Task: estimate the HSE06 result for a MnFe2Co3(100) slab [Cmmm, orthorhombic] (8.3 Å film).
Answer: magnetic moment 2.7 μ_B/atom